Calculated properties

Formula; Theory; Maximum zone-centre phonon frequency ω_max of the modelled cell [cm^-1]
α-Ga2O3; DFT (PBEsol); 669.4